Computed values

With r²SCAN+U+rVV10, we obtain for Mn2ZrSi4O12 (P4/nbm) a density of 4.01 g/cm³ and an energy above competing phases of 4 meV/atom.
Calculations on Na2CuFe3O8 (C2/m) with DFT-r2SCAN yield a density of 4.22 g/cm³.
With DFT-r2SCAN, we obtain for LiGe4P3 (Amm2) a density of 3.88 g/cm³, a cohesive energy of 3.55 eV/atom and a states at Fermi level of 0.01 per eV per atom.
As measured, SbF3 (Ama2) has a cohesive energy of 3.66 eV per atom (heats of formation). As measured, SbF3 (orthorhombic, Ama2) has a density of 4.379 g/cm³ (294 K). With r²SCAN+rVV10, we obtain for SbF3 (Pm-3m) a density of 3.52 g/cm³ and a cohesive energy of 3.67 eV/atom.
Calculations on NaAgSe (P4/nmm) with DFT-r2SCAN yield a density of 5.36 g/cm³, an energy above competing phases of -20 meV/atom and a cohesive energy of 2.90 eV/atom.
Calculations on Ti3Te (I-4) with DFT-r2SCAN yield a density of 6.13 g/cm³, an energy above competing phases of 11 meV/atom, a cohesive energy of 4.50 eV/atom and a states at Fermi level of 0.70 per eV per atom.
Experimentally, CuInSe2 (I-42d) has a cohesive energy of 3.239 eV per atom (heat of atomization). Experimentally, CuInSe2 (chalcopyrite, I-42d) has a density of 5.77 g/cm³. Calculations on CuInSe2 (P41212) with DFT-r2SCAN yield a density of 5.40 g/cm³, an energy above competing phases of 55 meV/atom and a cohesive energy of 3.34 eV/atom.
Calculations on AcBiTe (Pnma) with DFT-r2SCAN yield a density of 8.69 g/cm³, a cohesive energy of 4.13 eV/atom and a states at Fermi level of 0.009 per eV per atom.
With DFT-PBE, we obtain for ScAsTe (P4/nmm) a density of 6.11 g/cm³, an energy above competing phases of 18 meV/atom, a cohesive energy of 4.14 eV/atom and a states at Fermi level of 0.34 per eV per atom.
With r²SCAN+rVV10, we obtain for ordered Cd0.5Zn0.5S (Pmc21) a density of 4.56 g/cm³, an energy above competing phases of 12 meV/atom and a cohesive energy of 3.15 eV/atom.
With r²SCAN+U, we obtain for Sr2BiFeO6 (Fm-3m) a density of 6.68 g/cm³ and an energy above competing phases of 32 meV/atom.
Calculations on Sr5Gd2Se4S4 (Cmmm) with DFT-PBE yield a density of 4.50 g/cm³, an energy above competing phases of 55 meV/atom and a cohesive energy of 4.59 eV/atom.
Calculations on Rb2Ba2Bi4O11 (Pmm2) with DFT-r2SCAN yield a density of 7.56 g/cm³, an energy above competing phases of 6 meV/atom and a cohesive energy of 4.11 eV/atom.
Calculations on Co2PdInSe4 (P-42m) with DFT-r2SCAN yield a density of 5.87 g/cm³, a cohesive energy of 3.60 eV/atom and a states at Fermi level of 0.501 per eV per atom.
Measurements on ScTe (P63/mmc) find a density of 5.65 g/cm³ (hexagonal, 298 K). Calculations on NiAs-type ScTe (P63/mmc) with DFT-r2SCAN yield a density of 5.58 g/cm³, a cohesive energy of 4.49 eV/atom and a states at Fermi level of 0.69 per eV per atom.
In the lab, Na3P (hexagonal, P63/mmc) shows a density of 1.74 g/cm³ (calculated density). With r²SCAN+rVV10, we obtain for Na3P (Fm-3m) a density of 2.03 g/cm³, an energy above competing phases of 44 meV/atom and a cohesive energy of 2.16 eV/atom.